Computed values

crystal & space group & case & theory & remark & result \\
\hline
ordered MnSe0.5Te0.5 & C222, No. 21 & uniaxial strain ∥ [001]: -2% & MACE-MPA-0+D3(BJ) (machine-learned potential) & doubtful & energy relative to the unstrained cell 0.958 meV/atom; uniaxial stress, positive in tension -0.541 GPa \\
ZrSSe & - & sheet, +0.8% biaxial strain in its plane & vdW-DF-C09 & doubtful & electron affinity 5.10 eV \\